{"compound": "As on Ga's site with added H near the interface of Al2O3 on cation-terminated In0.5Ga0.5As(001)", "system": "0.6 Å into the In0.5Ga0.5As from interface 1, the upper cation-terminated (001) face of In0.5Ga0.5As against Al2O3", "method": "r2SCAN meta-GGA", "remark": "one site in one model; the passivant doesn't stay bonded at the defect; this method missed its lab check", "O–H bond length in charge state +1 [Å]": 0.974, "ωe of the O-H stretch, charge state +1 [cm-1]": 3502, "anharmonic O–H stretch-mode frequency at charge state +1 [cm-1]": 3225, "harmonic O–D stretching frequency, charge state +1 [cm-1]": 2550, "anharmonic ν(O-D), q = +1 [cm-1]": 2403}